Computed values

Calculations on CaLa2Se4 [I-42d, No. 122] with r²SCAN+rVV10 yield a bulk modulus K of 62 GPa.